r2SCAN (VASP, cutoff ev: 450, mesh ang: 32) predicts that a Σ11(113) grain boundary in Co with S for its roomy atom has a ΔE_seg per defect of -0.43 eV.
the mean of r2SCAN and BEEF-vdW predicts that O2 on a clean Pd monolayer on Os(0001) has a ΔE‡(O2 dissociation) of 0.46 eV, a dissociative adsorption energy of O2 of -1.09 eV and a work function before O2 adsorption of 5.10 eV.